First-principles data

1. Ti3SiC2 (space group P63/mmc), (10-10) surface: the study of adsorption in HSE06+D4 (starting from r²SCAN's structures) Cl adsorption energy (HSE06+D4) -2.13 eV